Crystal & Case & Method & Remark & Mean energy of the majority-spin Mo d level in the conduction band (above the valence band edge) [eV] & Bottom of the majority-spin Mo d level in the conduction band (above the valence band edge) [eV] & Top of the majority-spin Mo d level in the conduction band (above the valence band edge) [eV] & Filling of the majority-spin Mo d level in the conduction band [%] & Share on Mo of the majority-spin Mo d level in the conduction band [%] \\
\hline
rutile-phase GeO2 (space group P42/mnm) with 6.25% of the Ge atoms replaced by Mo (2.2×10²¹ cm⁻³) & periodic array of neutral dopants, at the undoped r2SCAN lattice, no spin-orbit coupling & r²SCAN & not checked against measurements & 2.82 & 2.77 & 2.85 & 0.0 & 76 \\